With RPBE//r2SCAN+rVV10, we obtain for the removal of one surface atom as SiCl2(g) on Cl adsorbed on clean Si(100)-p(2×2) with tilted dimers, 10.2 atoms/nm² (cell area 1.18 nm²) (remark: not checked against measurements; a rebuilt layer, which a real surface needn't reach; an upper bound) an E_rem, lowest value among the sites found, any ligands sourced from the surface of 0.87 eV.